Computed values

rev-vdW-DF2 gives AlHF2 adspecies on the Al termination of Al3Ti(110) (remark: this method missed its lab check on binding energies) a ΔG of adsorption at 200 °C and a pressure of 10 Pa, harmonic adsorbate model of -0.56 eV, a ΔG of adsorption at 300 °C and a pressure of 10 Pa, harmonic adsorbate model of -0.30 eV and a ΔG of adsorption at 400 °C and a pressure of 10 Pa, harmonic adsorbate model of -0.04 eV.
rev-vdW-DF2 predicts that SiCl2 adspecies on the Si termination of Mo3Si(110) (remark: this method missed its lab check on binding energies) has a ΔG of adsorption at 200 °C and a pressure of 10 Pa, harmonic adsorbate model of -1.05 eV, a ΔG of adsorption at 300 °C and a pressure of 10 Pa, harmonic adsorbate model of -0.79 eV and a ΔG of adsorption at 400 °C and a pressure of 10 Pa, harmonic adsorbate model of -0.53 eV.
r²SCAN+rVV10//rev-vdW-DF2 gives HCN(ads) on Ir(211) (remark: the same calculation in rev-vdW-DF2 missed its lab check on binding energies) a ΔG of adsorption at 200 °C and a pressure of 10 Pa, harmonic adsorbate model of -1.08 eV, a ΔG of adsorption at 300 °C and a pressure of 10 Pa, harmonic adsorbate model of -0.84 eV and a ΔG of adsorption at 400 °C and a pressure of 10 Pa, harmonic adsorbate model of -0.60 eV.
rev-vdW-DF2 gives cyclo[C(CHCH3)CHCHCHCH] adsorbed on Al/Co-terminated CoAl(110) (remark: this method missed its lab check on binding energies) a ΔG of adsorption at 200 °C and a pressure of 10 Pa, harmonic adsorbate model of -0.99 eV, a ΔG of adsorption at 300 °C and a pressure of 10 Pa, harmonic adsorbate model of -0.69 eV and a ΔG of adsorption at 400 °C and a pressure of 10 Pa, harmonic adsorbate model of -0.40 eV.
rev-vdW-DF2 predicts that W((CH3)3CN)2(N(CH3)2)2 adsorbed on W(110) (remark: this method missed its lab check on binding energies) has a ΔG of adsorption at 200 °C and a pressure of 10 Pa, harmonic adsorbate model of -2.72 eV, a ΔG of adsorption at 300 °C and a pressure of 10 Pa, harmonic adsorbate model of -2.32 eV and a ΔG of adsorption at 400 °C and a pressure of 10 Pa, harmonic adsorbate model of -1.92 eV.
optB88-vdW//rev-vdW-DF2 predicts that HCHO adsorbed on Si/Ti-terminated C54-TiSi2(131) (axes a < b < c) (remark: the same calculation in rev-vdW-DF2 missed its lab check on binding energies) has a ΔG of adsorption at 200 °C and a pressure of 10 Pa, harmonic adsorbate model of -1.03 eV, a ΔG of adsorption at 300 °C and a pressure of 10 Pa, harmonic adsorbate model of -0.77 eV and a ΔG of adsorption at 400 °C and a pressure of 10 Pa, harmonic adsorbate model of -0.51 eV.
optB88-vdW//rev-vdW-DF2 predicts that RuCl2(CO)3(ads) on Ru(0001) (remark: the same calculation in rev-vdW-DF2 missed its lab check on binding energies; some starts fell apart, so it may be short-lived) has a ΔG of adsorption at 200 °C and a pressure of 10 Pa, harmonic adsorbate model of -3.40 eV, a ΔG of adsorption at 300 °C and a pressure of 10 Pa, harmonic adsorbate model of -3.12 eV and a ΔG of adsorption at 400 °C and a pressure of 10 Pa, harmonic adsorbate model of -2.84 eV.
r²SCAN+rVV10//rev-vdW-DF2 gives Al(CH2CHCH2)(C2H5)2 adsorbed on Al/Ir-terminated IrAl(110) (remark: the same calculation in rev-vdW-DF2 missed its lab check on binding energies) a ΔG of adsorption at 200 °C and a pressure of 10 Pa, harmonic adsorbate model of -1.78 eV, a ΔG of adsorption at 300 °C and a pressure of 10 Pa, harmonic adsorbate model of -1.45 eV and a ΔG of adsorption at 400 °C and a pressure of 10 Pa, harmonic adsorbate model of -1.13 eV.
RPBE//rev-vdW-DF2 predicts that AlH2Cl(ads) on Mo(110) (remark: the same calculation in rev-vdW-DF2 missed its lab check on binding energies; some starts fell apart, so it may be short-lived) has a ΔG of adsorption at 200 °C and a pressure of 10 Pa, harmonic adsorbate model of -1.33 eV, a ΔG of adsorption at 300 °C and a pressure of 10 Pa, harmonic adsorbate model of -1.08 eV and a ΔG of adsorption at 400 °C and a pressure of 10 Pa, harmonic adsorbate model of -0.84 eV.
rev-vdW-DF2 predicts that SiH3OCH3 adspecies on the Si termination of NbSi2(10-12) (remark: this method missed its lab check on binding energies; some starts fell apart, so it may be short-lived) has a ΔG of adsorption at 200 °C and a pressure of 10 Pa, harmonic adsorbate model of 0.18 eV, a ΔG of adsorption at 300 °C and a pressure of 10 Pa, harmonic adsorbate model of 0.47 eV and a ΔG of adsorption at 400 °C and a pressure of 10 Pa, harmonic adsorbate model of 0.75 eV.
r²SCAN+rVV10//rev-vdW-DF2 predicts that Al(C2H5)2Br on the γ-TiAl(110) surface terminated by Al (remark: the same calculation in rev-vdW-DF2 missed its lab check on binding energies; some starts fell apart, so it may be short-lived; the slab's lower magnetic state isn't used) has a ΔG of adsorption at 200 °C and a pressure of 10 Pa, harmonic adsorbate model of -0.28 eV, a ΔG of adsorption at 300 °C and a pressure of 10 Pa, harmonic adsorbate model of 0.00 eV and a ΔG of adsorption at 400 °C and a pressure of 10 Pa, harmonic adsorbate model of 0.29 eV.
rev-vdW-DF2 predicts that CH3CCH adsorbed on CoSi2(110) exposing both Co and Si atoms (remark: this method missed its lab check on binding energies) has a ΔG of adsorption at 200 °C and a pressure of 10 Pa, harmonic adsorbate model of -1.15 eV, a ΔG of adsorption at 300 °C and a pressure of 10 Pa, harmonic adsorbate model of -0.88 eV and a ΔG of adsorption at 400 °C and a pressure of 10 Pa, harmonic adsorbate model of -0.60 eV.